| crystal | space group | case | functional | remark | mean distance to the nearest neighbour [Å] | distance between the film's outermost nuclei [Å] | shortest distance between two atoms [Å] |
|---|---|---|---|---|---|---|---|
| V2HfSi | Fm-3m | (110) surface, 4.3 Å film | GGA-PBEsol | doubtful | 2.519 | 2.701 | 2.513 |
| Ag2TaNbO6 | R-3 | (11-20) surface, 8.2 Å film | GGA-PBEsol | - | 1.977 | 7.601 | 1.808 |
| Cu(110) surface | - | 8.9 Å thick layer | GGA-PBEsol | - | 2.471 | 7.424 | 2.457 |
| hexagonal CdHgS2(10-10) surface | P6_3mc | 10.8 Å thick layer | GGA-PBEsol | - | 2.465 | 10.25 | 2.387 |